Computed values

| compound | system | functional | remark | energy relative to AbA Ba stacking [meV per unit cell] |
|---|---|---|---|---|
| an antiparallel bilayer of boron phosphide on WS2 midway between AbA Ba and AbA Cb stacking | sites lettered from the bottom, anions in capitals, strained to a common lattice | HSE06-D3(BJ) on r2SCAN+rVV10 geometries | not checked against measurements; sensitive to the layer spacing, which this method didn't relax | -6.43 |